First-principles data

[DFT-HSE06] thiospinel CoRh2S4, (110) surface plane, terminated by S over Rh, from the bulk band edges: electron affinity (EA) = 4.61 eV
[r²SCAN with HSE06 band edges] BiZn2VO6 [P-1], oxygen vacancy (Vac_O), site 2i at 0.44 0.62 0.19: number of unpaired electrons per defect of charge +2 = 0.00, number of unpaired electrons per defect of charge +1 = 1, number of unpaired electrons per defect of charge 0 = 0.00
[r²SCAN with HSE06 band edges] Cu2ZnSiS4 [Pc], Al on Zn's site, in the growth that favours it most (remark: further charges may be stable): defect formation energy at the valence band maximum (q = +1) = -0.64 eV, defect formation energy at the valence band maximum (q = -1) = 4.25 eV, defect formation energy at the valence band maximum (q = -3) = 11.11 eV
[DFT-r2SCAN] double perovskite strontium aluminum tantalate [Fm-3m], (311) surface plane, terminated by a half layer of Ta over SrO3: energy of filled surface states above the top of the valence band = 0.74 eV, direction-averaged surface stress (tensile positive) = 1.2 N/m
[DFT-HSE06] monoclinic zirconia, yttrium–fluorine complex (Y_Zr–F_i) (remark: Y_Zr–F_i(0) can rearrange into a lower defect; the host may rearrange around Y_Zr–F_i(0); Y_Zr–F_i can rearrange into a lower defect): E(2−/0) - E_VBM = 1.85 eV, E_CBM - E(2−/0) = 3.36 eV
[DFT-HSE06] orthorhombic tin selenide [Pnma], tin antisite on the selenium site (SnSe): E(−/0) - E_VBM = 0.60 eV, E_CBM - E(−/0) = 0.45 eV, E(2−/−) - E_VBM = 0.73 eV, E_CBM - E(2−/−) = 0.31 eV
[r²SCAN+rVV10] AgIn2AsTe2 [I-4m2]: shortest In–As bond length = 2.66 Å, shortest Ag–Te bond length = 2.76 Å
[DFT-HSE06] Sr7Zr(BO3)6 [R-3], (10-11) surface plane, terminated by Sr over O, from the bulk band edges: ionization energy = 5.74 eV
[r²SCAN with HSE06 band edges] alpha-aluminum arsenate, fluorine substitutional on oxygen (FO), site 6c at 0.11 0.7 0.28: emission bandwidth at 300 K for hole capture by a center of charge 0 = 0.88 eV
[DFT-r2SCAN] Rb3MnH5 [I4/mcm], (100) surface plane, terminated by Rb over 2 H: magnetic moment within the atomic spheres of the uppermost Mn atoms = 3.43 μB
[DFT-r2SCAN] ferroelectric orthorhombic hafnium oxide, scandium–tantalum complex (ScHf–TaHf) (remark: some electrons of Sc_Hf–Ta_Hf(-4) may be the host's own; some electrons of Ta_Hf(-3) may be the host's own): pairing energy (energy released on pairing) for (Sc_Hf–Ta_Hf)^4- from Sc_Hf^- + Ta_Hf^3- = -0.31 eV
[r²SCAN+rVV10] Ba8PdAu3 [R-3m]: theoretical electronic band gap of a single layer = 0.00 eV